## NiMoAs [P6̄2m], germanium dopant on an arsenic site (3-fold site), 1 in 9
r²SCAN+SOC results
density of electronic states g(E) within roughly 0.4 eV on either side of the Fermi level: 0.664 states/eV per atom

## ReW₃Se₈ [Pmm2], molybdenum dopant on a tungsten site (site 3 of 3), 1 in 6
GFN1-xTB (tight binding) results
remark: doubtful: it relaxed to a cell whose proportions differ from the given one's by over 8%
density of electronic states g(E) within roughly 0.4 eV on either side of the Fermi level: 0.220 states/eV per atom

## (100)-oriented FeCuSr₂O₃S surface [P4/nmm], 5.8 Å film
GGA-PBEsol results
γ_surf: 0.9 J/m^2

## (110)-oriented BiTaTi₂ surface [P4/mmm], 9.8 Å film
PET-OMAD-S (machine-learned potential) results
γ_surf: 1.3 J/m^2